formula  case  method  remark  result
gaseous Mo(O2CH)  name: (formato)molybdenum  binary-encounter-Bethe (BEB) theory on Hartree-Fock orbitals with an ωB97M-V threshold  not checked against measurements; Hartree-Fock's electronic state may differ from DFT's  total EI cross section (50 eV) 8.97 Å²; total EI cross section (70 eV) 9.67 Å²; total EI cross section (100 eV) 9.65 Å²; total EI cross section (200 eV) 8.03 Å²; total EI cross section (500 eV) 4.92 Å²; total EI cross section (1000 eV) 3.03 Å²
sinoite (Si2N2O)  point defect Zn_Si, net spin 2 μB at charge 0 and 1 μB at charge -1, in a metastable form at charge -1  HSE06  such values missed their lab check  reorganisation energy λ for q = 0, starting at the q = -1 equilibrium geometry 0.80 eV; electron–phonon coupling strength (Huang–Rhys factor) in charge state 0, from the geometry of charge state -1 13; effective phonon energy ħΩ in charge state 0, along the 0/-1 configuration coordinate 50 meV; reorganisation energy λ for q = -1, starting at the q = 0 equilibrium geometry 0.85 eV; electron–phonon coupling strength (Huang–Rhys factor) in charge state -1, from the geometry of charge state 0 13; effective phonon energy ħΩ in charge state -1, along the 0/-1 configuration coordinate 57 meV
gaseous Mo(CO)(CNMe)  name: carbonyl(methyl isocyanide)molybdenum  ωB97M-V//ωB97X-D3(BJ)  the singlet is spin-contaminated, so the true gap is probably about twice this; a ground state's spin is unsure  electronic energy difference (singlet minus triplet) 0.23 eV
F2 adsorbate on 4H-SiC(0001) with a complete Si–OH termination layer  coverage 1.02 per nm², intact  r2SCAN+rVV10  an idealized termination; at best metastable, as a reacted form is lower in r2SCAN+rVV10  net charge of the adsorbed species by Bader partitioning -0.06 e; adsorption-induced vacuum level shift 0.17 eV
HfCp(NMe2)3 adsorbed on hydroxylated monoclinic HfO2(-111), with 2.3 terminal OH and 2.3 bridging OH per nm²  coverage 0.76 per nm², intact  r2SCAN+rVV10  -  deformation energy of the substrate 0.46 eV; adsorbate deformation energy 0.99 eV; adsorbate-surface interaction energy E_int at the adsorbed geometry -2.86 eV; Ec^nl contribution to E_ads -0.90 eV
amorphous InGaZnO4 cooled from the melt at 3 K/ps  O atom (bonded to 2 In and 2 Zn; 3.48 Å from the defect) at interstitial H (charge -1; as H on metal; nearest metals Zn at 1.8 Å, In at 1.9 Å, Zn at 2.5 Å, In at 3.4 Å and Zn at 3.5 Å)  HSE06 on r2SCAN geometries  such values missed their lab check; a learned potential made the glass; usually not the lowest form at this charge; includes a lasting rearrangement of the glass  ¹⁷O NMR quadrupolar coupling parameter C_Q 1.97 MHz
gas-phase dissociative ionization e⁻ + SnMeCl2 → SnMeCl + Cl⁺ + 2 e⁻  -  CCSD(T)//ωB97X-D3(BJ)  not checked against measurements  0 K thermochemical limit for the reaction 15.34 eV
clean TiN(100)  dicarbonyl(methylcyclopentadienyl)(nitrosyl)molybdenum adsorbed on a full inhibitor layer of acetic acid (bound by AcOH → C2H3O2* + ½ H2; 5.6 per nm²), 1.78 nm² cell  r2SCAN+rVV10  -  closest-contact distance r_min from adsorbate H to inhibitor H 2.34 Å; height of the precursor's Mo relative to the undisturbed layer's topmost non-H atom 3.4 Å; net QTAIM (Bader) charge of the adsorbed species -0.03 e
zinc-blende AlSb  point defect Sn_Sb, charge -1, no free-carrier scattering, 1e20 defects/cm³  PBEsol (partly with r2SCAN force constants) + T-matrix and Boltzmann transport  the same calculation in r2SCAN missed its lab check on dopants that give free carriers; the defect's scattering is probably a little low; the change in the bonds probably reaches beyond the atoms calculated  mean phonon-defect scattering rate τ⁻¹ at a frequency of 0.5 THz 0.0079 ns⁻¹; mean phonon-defect scattering rate τ⁻¹ at a frequency of 1 THz 0.16 ns⁻¹; mean phonon-defect scattering rate τ⁻¹ at a frequency of 1.5 THz 7.0 ns⁻¹; mean phonon-defect scattering rate τ⁻¹ at a frequency of 2 THz 20 ns⁻¹; mean phonon-defect scattering rate τ⁻¹ at a frequency of 3 THz 4.7 ns⁻¹
the reaction MoCl5(g) + 5/2 HCHO(g) → Mo(s) + 5/2 CO(g) + 5 HCl(g)  -  RPBE//rev-vdW-DF2  this method missed its lab check, putting depositions too far uphill  ZPE-uncorrected reaction energy (electronic energies only) 1.36 eV; reaction free energy ΔG(T = 200 °C, pi = 1 bar for each gas) -1.56 eV; reaction free energy ΔG(T = 300 °C, pi = 1 bar for each gas) -2.08 eV; reaction free energy ΔG(T = 400 °C, pi = 1 bar for each gas) -2.60 eV
R-type MoSe2/WSe2 heterobilayer (MoSe2 on top) with AbA CaC stacking  sites lettered from the bottom, anions in capitals, strained to a common lattice, doped by two symmetric gates, carriers at 300 K, atoms held fixed  rev-vdW-DF2  not checked against measurements  layer-resolved carrier fraction (layer 1 from the bottom, ne = 0.3×10¹³ cm⁻²) 0.21; layer-resolved carrier fraction (layer 2 from the bottom, ne = 0.3×10¹³ cm⁻²) 0.79; layer-resolved carrier fraction (layer 1 from the bottom, ne = 1×10¹³ cm⁻²) 0.22; layer-resolved carrier fraction (layer 2 from the bottom, ne = 1×10¹³ cm⁻²) 0.78; layer-resolved carrier fraction (layer 1 from the bottom, ne = 3×10¹³ cm⁻²) 0.26; layer-resolved carrier fraction (layer 2 from the bottom, ne = 3×10¹³ cm⁻²) 0.74
amorphous In-Zn oxide (In:Zn = 5:1)  In atom (bonded to 6 O at 2.11 to 2.50 Å), defect-free, quenched sample 2  LAK on r2SCAN geometries  such values missed their lab check, which had only other elements; a learned potential made the glass; the sign means little, as η is near 1  indium-115 quadrupolar coupling C_Q -272 MHz
magnesium-doped wurtzite ZnO (16.7% of cation sites)  (0001) film at -2% biaxial strain, one quasi-random Zn40Mg8O48 cell, single domain  LDA  the same calculation in r2SCAN+rVV10 missed its lab check  d33,f along the film normal 4.17 pm/V
θ-TaN  point defect Ti_Ta  RPBE  a doubtful electronic state; not checked against measurements  lowest eigenvalue of the elastic dipole tensor (positive for lattice expansion) -4.7 eV; P2, elastic dipole tensor eigenvalue with P1 ≤ P2 ≤ P3 (positive for expansion) -2.7 eV; largest eigenvalue of the defect force-dipole tensor (positive when the defect expands the lattice) -2.7 eV
bare (111) face of copper  reaction Hf(NMe2)4 → C8H23HfN4* + H* (by C-H scission; Hf(NMe2)4 = tetrakis(dimethylamido)hafnium) at a full inhibitor layer of 1-octanethiol (bound by OctSH → C8H17S* + ½ H2; 6.1 per nm²), less one molecule per cell,, 1.48 nm² cell, gas at 10 Pa  transition-state theory on rev-vdW-DF2//r2SCAN+rVV10  not checked against measurements; from a constrained structure, not a true saddle; the final products' energy is unknown; with estimated vibrations  log10(net TOF / s⁻¹) at 150 °C, without competing reactions -60.0; log10(net TOF / s⁻¹) at 250 °C, without competing reactions -49.6; log10(net TOF / s⁻¹) at 350 °C, without competing reactions -42.5
α-cristobalite SiO2(101) with a surface NH2 density of 4.9 nm⁻²  reaction aniline → NHPh* + H* (by N-H scission, opening one of the surface's Si-O bonds), 1.63 nm² cell  optB88-vdW//r2SCAN+rVV10  not checked against measurements; the slab has a lower form; the surface is metastable, as it has a lower form  reaction energy to the adsorbed products, relative to the separated reactants 0.70 eV